Simulation summary

Formula	System	Method	Remark	Largest spin moment on one atom [μB]
M-YNbO4	C_{O} (4-fold site), substituted fraction x = 1/16	hybrid DFT (HSE06)	doubtful	1.060